Computed values

Q: What does DFT-PBEsol give for tetragonal B1 Fe1 Y1 (P4/nmm) ((001)-plane biaxial strain: +2%) (remark: doubtful)?
A: The spin polarisation near the Fermi level is -3.70 %, the highest spin moment of any atom is 0.094 μB and the half-trace of the in-plane stress tensor (compression negative) is 2.006 GPa.

Q: What does DFT-PBEsol give for rhombohedral Au2 Cu1 Sn4 (R-3m)?
A: The density of electronic states g(E) within roughly 0.2 eV on either side of the Fermi level is 0.406 states/eV per atom, the Voigt–Reuss–Hill shear modulus is 19.58 GPa, the polycrystalline Young's modulus (Hill) is 54.51 GPa, the c11 is 105.7 GPa, the c12 is 76.94 GPa and the c13 is 66.99 GPa.

Q: What does DFT-PBEsol give for tetragonal Pb3 Pd1 Sr1 (I4mm)?
A: The mean atomic volume is 28.5 Å³ per atom.

Q: What does r²SCAN+SOC give for tetragonal Si2 W3 (P4/mbm) ((001)-plane biaxial strain: +2%)?
A: The mean atomic volume is 14.5 Å³ per atom.